DFT results

At the transition-state theory on r²SCAN+rVV10 (no better than guessing on published processes) level, the initial uptake of tetrakis(ethylmethylamido)hafnium with no inhibitor on pristine Cu(111) against a β-Si3N4(0001) surface carrying 6.0 OH and 6.0 NH groups per nm² (precursor partial pressure 10 Pa) (remark: this method missed its lab check on sticking probabilities; first steps on ideal surfaces, not a film's selectivity; the slab has a lower form; this approach missed its lab check on selectivity; uptake on Cu(111) may be too high; uptake on hydroxylated Si3N4 may be too high) shows a log10 of the uptake rate on Cu(111) over that on hydroxylated Si3N4 at 150 °C of 0.0, a log10 of the uptake rate on Cu(111) over that on hydroxylated Si3N4 at 250 °C of 0.0 and a log10 of the uptake rate on Cu(111) over that on hydroxylated Si3N4 at 350 °C of 0.0.